First-principles data

an isolated pair of neutral Kr and Ag atoms, lowest electronic state found, the interaction energy over the bare nuclei's repulsion; scalar-relativistic r2SCAN (remark: not checked against measurements); screening function at r = 2.2 Å: 0.000121; screening function at r = 2.4 Å: 5.86e-05; screening function at r = 2.6 Å: 2.72e-05; screening function at r = 2.8 Å: 1.12e-05; screening function at r = 3 Å: 3.1e-06
an isolated pair of neutral N and Cr atoms, lowest electronic state found, the interaction energy over the bare nuclei's repulsion; scalar-relativistic r2SCAN (remark: not checked against measurements); screening function at r = 0.8 Å: 0.0191; screening function at r = 0.9 Å: 0.0113; screening function at r = 1 Å: 0.00634; screening function at r = 1.1 Å: 0.00298; screening function at r = 1.2 Å: 0.000665; screening function at r = 1.3 Å: -0.000856
two-atom system of uncharged He and Ar in free space, lowest state found, φ defined by V(r) = (Z_1Z_2e²/4πε_0r)φ(r); scalar-relativistic r2SCAN (remark: this method missed its lab check on noble gases' repulsion below 80 eV); screening function at r = 0.25 Å: 0.300; screening function at r = 0.3 Å: 0.255; screening function at r = 0.35 Å: 0.214; screening function at r = 0.4 Å: 0.179; screening function at r = 0.45 Å: 0.149; screening function at r = 0.5 Å: 0.125
an isolated pair of neutral Mg and Zn atoms, lowest electronic state found, the interaction energy over the bare nuclei's repulsion; scalar-relativistic r2SCAN (remark: not checked against measurements); screening function at r = 1.1 Å: 0.00808; screening function at r = 1.2 Å: 0.00597; screening function at r = 1.3 Å: 0.00454; screening function at r = 1.4 Å: 0.00352; screening function at r = 1.5 Å: 0.00276; screening function at r = 1.6 Å: 0.00219
two-atom system of uncharged Cu and Cd in free space, lowest state found, φ defined by V(r) = (Z_1Z_2e²/4πε_0r)φ(r); scalar-relativistic r2SCAN (remark: not checked against measurements); screening function at r = 1.3 Å: 0.00258; screening function at r = 1.4 Å: 0.00175; screening function at r = 1.5 Å: 0.00117; screening function at r = 1.6 Å: 0.000760; screening function at r = 1.8 Å: 0.000279; screening function at r = 2 Å: 4.82e-05
two-atom system of uncharged N and Te in free space, lowest state found, φ defined by V(r) = (Z_1Z_2e²/4πε_0r)φ(r); scalar-relativistic r2SCAN (remark: not checked against measurements); screening function at r = 0.45 Å: 0.0887; screening function at r = 0.5 Å: 0.0732; screening function at r = 0.6 Å: 0.0498; screening function at r = 0.7 Å: 0.0346; screening function at r = 0.8 Å: 0.0247; screening function at r = 0.9 Å: 0.0178
two-atom system of uncharged H and La in free space, lowest state found, φ defined by V(r) = (Z_1Z_2e²/4πε_0r)φ(r); scalar-relativistic r2SCAN (remark: not checked against measurements); screening function at r = 0.25 Å: 0.227; screening function at r = 0.3 Å: 0.183; screening function at r = 0.35 Å: 0.149; screening function at r = 0.4 Å: 0.123
two-atom system of uncharged Na and Y in free space, lowest state found, φ defined by V(r) = (Z_1Z_2e²/4πε_0r)φ(r); scalar-relativistic r2SCAN (remark: not checked against measurements); screening function at r = 0.5 Å: 0.0726; screening function at r = 0.6 Å: 0.0498; screening function at r = 0.7 Å: 0.0339; screening function at r = 0.8 Å: 0.0239; screening function at r = 0.9 Å: 0.0176; screening function at r = 1 Å: 0.0134
two-atom system of uncharged H and Bi in free space, lowest state found, φ defined by V(r) = (Z_1Z_2e²/4πε_0r)φ(r); scalar-relativistic r2SCAN (remark: not checked against measurements); screening function at r = 0.3 Å: 0.143; screening function at r = 0.35 Å: 0.116; screening function at r = 0.4 Å: 0.0942; screening function at r = 0.45 Å: 0.0771
two-atom system of uncharged Si and Ge in free space, lowest state found, φ defined by V(r) = (Z_1Z_2e²/4πε_0r)φ(r); scalar-relativistic r2SCAN (remark: not checked against measurements); screening function at r = 1.1 Å: 0.00742; screening function at r = 1.2 Å: 0.00527; screening function at r = 1.3 Å: 0.00363; screening function at r = 1.4 Å: 0.00236; screening function at r = 1.5 Å: 0.00139; screening function at r = 1.6 Å: 0.000659
an isolated pair of neutral Al and Cr atoms, lowest electronic state found, the interaction energy over the bare nuclei's repulsion; scalar-relativistic r2SCAN (remark: not checked against measurements); screening function at r = 1 Å: 0.0144; screening function at r = 1.1 Å: 0.00995; screening function at r = 1.2 Å: 0.00699; screening function at r = 1.3 Å: 0.00498; screening function at r = 1.4 Å: 0.00359; screening function at r = 1.5 Å: 0.00260
two-atom system of uncharged Cr and Co in free space, lowest state found, φ defined by V(r) = (Z_1Z_2e²/4πε_0r)φ(r); scalar-relativistic r2SCAN (remark: not checked against measurements); screening function at r = 0.2 Å: 0.253; screening function at r = 0.25 Å: 0.191; screening function at r = 0.3 Å: 0.147; screening function at r = 0.35 Å: 0.116; screening function at r = 0.4 Å: 0.0942; screening function at r = 0.45 Å: 0.0757
two-atom system of uncharged Ag and Cs in free space, lowest state found, φ defined by V(r) = (Z_1Z_2e²/4πε_0r)φ(r); scalar-relativistic r2SCAN (remark: not checked against measurements); screening function at r = 1.4 Å: 0.00189; screening function at r = 1.5 Å: 0.00134; screening function at r = 1.6 Å: 0.000946; screening function at r = 1.8 Å: 0.000458; screening function at r = 2 Å: 0.000200; screening function at r = 2.2 Å: 5.9e-05
an isolated pair of neutral Zr and Ba atoms, lowest electronic state found, the interaction energy over the bare nuclei's repulsion; scalar-relativistic r2SCAN (remark: not checked against measurements; r2SCAN's free Zr atom has a configuration that isn't the lowest in CCSD(T)); screening function at r = 1.8 Å: 0.000607; screening function at r = 2 Å: 0.000247; screening function at r = 2.2 Å: 5.94e-05; screening function at r = 2.4 Å: -4.39e-05; screening function at r = 2.6 Å: -9.44e-05
two-atom system of uncharged In and La in free space, lowest state found, φ defined by V(r) = (Z_1Z_2e²/4πε_0r)φ(r); scalar-relativistic r2SCAN (remark: not checked against measurements); screening function at r = 0.35 Å: 0.0862; screening function at r = 0.4 Å: 0.0688; screening function at r = 0.45 Å: 0.0554; screening function at r = 0.5 Å: 0.0452; screening function at r = 0.6 Å: 0.0300; screening function at r = 0.7 Å: 0.0206
two-atom system of uncharged Rb and Y in free space, lowest state found, φ defined by V(r) = (Z_1Z_2e²/4πε_0r)φ(r); scalar-relativistic r2SCAN (remark: not checked against measurements); screening function at r = 0.7 Å: 0.0242; screening function at r = 0.8 Å: 0.0176; screening function at r = 0.9 Å: 0.0131; screening function at r = 1 Å: 0.00978; screening function at r = 1.1 Å: 0.00739; screening function at r = 1.2 Å: 0.00559
two-atom system of uncharged Cl and Ir in free space, lowest state found, φ defined by V(r) = (Z_1Z_2e²/4πε_0r)φ(r); scalar-relativistic r2SCAN (remark: not checked against measurements); screening function at r = 0.7 Å: 0.0217; screening function at r = 0.8 Å: 0.0150; screening function at r = 0.9 Å: 0.0102
two-atom system of uncharged Zr and Hg in free space, lowest state found, φ defined by V(r) = (Z_1Z_2e²/4πε_0r)φ(r); scalar-relativistic r2SCAN (remark: not checked against measurements; r2SCAN's free Zr atom has a configuration that isn't the lowest in CCSD(T)); screening function at r = 1.1 Å: 0.00410; screening function at r = 1.2 Å: 0.00292; screening function at r = 1.3 Å: 0.00209; screening function at r = 1.4 Å: 0.00152; screening function at r = 1.5 Å: 0.00110; screening function at r = 1.6 Å: 0.000796
two-atom system of uncharged Ti and Zr in free space, lowest state found, φ defined by V(r) = (Z_1Z_2e²/4πε_0r)φ(r); scalar-relativistic r2SCAN (remark: not checked against measurements; r2SCAN's free Ti atom has a configuration that isn't the lowest in CCSD(T); r2SCAN's free Zr atom has a configuration that isn't the lowest in CCSD(T)); screening function at r = 0.9 Å: 0.0132; screening function at r = 1 Å: 0.00913; screening function at r = 1.1 Å: 0.00622; screening function at r = 1.2 Å: 0.00416; screening function at r = 1.3 Å: 0.00268; screening function at r = 1.4 Å: 0.00163
two-atom system of uncharged Ru and In in free space, lowest state found, φ defined by V(r) = (Z_1Z_2e²/4πε_0r)φ(r); scalar-relativistic r2SCAN (remark: not checked against measurements); screening function at r = 0.35 Å: 0.0954; screening function at r = 0.4 Å: 0.0748; screening function at r = 0.45 Å: 0.0604; screening function at r = 0.5 Å: 0.0497; screening function at r = 0.6 Å: 0.0341; screening function at r = 0.7 Å: 0.0229
two-atom system of uncharged N and Ne in free space, lowest state found, φ defined by V(r) = (Z_1Z_2e²/4πε_0r)φ(r); scalar-relativistic r2SCAN (remark: not checked against measurements); screening function at r = 0.07 Å: 0.637; screening function at r = 0.1 Å: 0.542; screening function at r = 0.125 Å: 0.476; screening function at r = 0.15 Å: 0.419; screening function at r = 0.2 Å: 0.334; screening function at r = 0.25 Å: 0.276
two-atom system of uncharged Sc and Br in free space, lowest state found, φ defined by V(r) = (Z_1Z_2e²/4πε_0r)φ(r); scalar-relativistic r2SCAN (remark: not checked against measurements); screening function at r = 0.6 Å: 0.0414; screening function at r = 0.7 Å: 0.0298; screening function at r = 0.8 Å: 0.0220; screening function at r = 0.9 Å: 0.0162; screening function at r = 1 Å: 0.0117; screening function at r = 1.1 Å: 0.00842
two-atom system of uncharged H and P in free space, lowest state found, φ defined by V(r) = (Z_1Z_2e²/4πε_0r)φ(r); scalar-relativistic r2SCAN (remark: not checked against measurements); screening function at r = 0.25 Å: 0.292; screening function at r = 0.3 Å: 0.248; screening function at r = 0.35 Å: 0.214; screening function at r = 0.4 Å: 0.186; screening function at r = 0.45 Å: 0.161; screening function at r = 0.5 Å: 0.138
two-atom system of uncharged Ge and Nb in free space, lowest state found, φ defined by V(r) = (Z_1Z_2e²/4πε_0r)φ(r); scalar-relativistic r2SCAN (remark: not checked against measurements); screening function at r = 0.3 Å: 0.132; screening function at r = 0.35 Å: 0.104; screening function at r = 0.4 Å: 0.0823; screening function at r = 0.45 Å: 0.0664; screening function at r = 0.5 Å: 0.0546; screening function at r = 0.6 Å: 0.0349
an isolated pair of neutral Zn and La atoms, lowest electronic state found, the interaction energy over the bare nuclei's repulsion; scalar-relativistic r2SCAN (remark: not checked against measurements); screening function at r = 0.3 Å: 0.122; screening function at r = 0.35 Å: 0.0957; screening function at r = 0.4 Å: 0.0761; screening function at r = 0.45 Å: 0.0599; screening function at r = 0.5 Å: 0.0478; screening function at r = 0.6 Å: 0.0319
two-atom system of uncharged La and Pt in free space, lowest state found, φ defined by V(r) = (Z_1Z_2e²/4πε_0r)φ(r); scalar-relativistic r2SCAN (remark: not checked against measurements; r2SCAN's free La atom has a configuration that isn't the lowest in ωB97M-V; lacks spin-orbit coupling, which matters here); screening function at r = 1.2 Å: 0.00231; screening function at r = 1.3 Å: 0.00153; screening function at r = 1.4 Å: 0.000981; screening function at r = 1.5 Å: 0.000600; screening function at r = 1.6 Å: 0.000333; screening function at r = 1.8 Å: 1.09e-05
two-atom system of uncharged Kr and Pd in free space, lowest state found, φ defined by V(r) = (Z_1Z_2e²/4πε_0r)φ(r); scalar-relativistic r2SCAN (remark: not checked against measurements); screening function at r = 2.2 Å: 4.53e-06; screening function at r = 2.4 Å: -2.85e-05
two-atom system of uncharged O and In in free space, lowest state found, φ defined by V(r) = (Z_1Z_2e²/4πε_0r)φ(r); scalar-relativistic r2SCAN (remark: not checked against measurements); screening function at r = 0.5 Å: 0.0709; screening function at r = 0.6 Å: 0.0472; screening function at r = 0.7 Å: 0.0319; screening function at r = 0.8 Å: 0.0220; screening function at r = 0.9 Å: 0.0153; screening function at r = 1 Å: 0.0106
two-atom system of uncharged O and Ta in free space, lowest state found, φ defined by V(r) = (Z_1Z_2e²/4πε_0r)φ(r); scalar-relativistic r2SCAN (remark: not checked against measurements; lacks spin-orbit coupling, which matters here); screening function at r = 0.8 Å: 0.0136; screening function at r = 0.9 Å: 0.00847; screening function at r = 1 Å: 0.00511; screening function at r = 1.1 Å: 0.00283; screening function at r = 1.2 Å: 0.00120; screening function at r = 1.3 Å: 5.24e-05
two-atom system of uncharged Y and Ir in free space, lowest state found, φ defined by V(r) = (Z_1Z_2e²/4πε_0r)φ(r); scalar-relativistic r2SCAN (remark: not checked against measurements; lacks spin-orbit coupling, which matters here); screening function at r = 1.8 Å: -0.000110; screening function at r = 2 Å: -0.000243
an isolated pair of neutral Co and Hf atoms, lowest electronic state found, the interaction energy over the bare nuclei's repulsion; scalar-relativistic r2SCAN (remark: not checked against measurements; r2SCAN's free Co atom has a configuration that isn't the lowest in CCSD(T); lacks spin-orbit coupling, which matters here); screening function at r = 1 Å: 0.00433; screening function at r = 1.1 Å: 0.00275; screening function at r = 1.2 Å: 0.00169; screening function at r = 1.3 Å: 0.000985; screening function at r = 1.4 Å: 0.000513; screening function at r = 1.5 Å: 0.000210
two-atom system of uncharged Pd and Ta in free space, lowest state found, φ defined by V(r) = (Z_1Z_2e²/4πε_0r)φ(r); scalar-relativistic r2SCAN (remark: not checked against measurements); screening function at r = 0.9 Å: 0.00713; screening function at r = 1 Å: 0.00475